Simulation summary

Nb3Au2 (I4/mmm) by DFT-PBEsol => phonon-limited electrical resistivity at 300 K in the lowest-resistivity direction 22.28 μΩ cm, electrical resistivity anisotropy ratio (max/min) 1.50, Ziman resistivity ρe-ph at T = 77 K 3.82 μΩ cm, phonon-limited TCR at 300 K 0.36 % per K, Drude relaxation time at 300 K 10.0 fs, plasma frequency (PBEsol) 4.42 eV
LuCu2Si2 (I4/mmm) by DFT-PBEsol => phonon-limited electrical resistivity at 300 K in the lowest-resistivity direction 9.23 μΩ cm, electrical resistivity anisotropy ratio (max/min) 1.09, Ziman resistivity ρe-ph at T = 77 K 1.34 μΩ cm, phonon-limited TCR at 300 K 0.38 % per K, Drude relaxation time at 300 K 21.5 fs, plasma frequency (PBEsol) 4.90 eV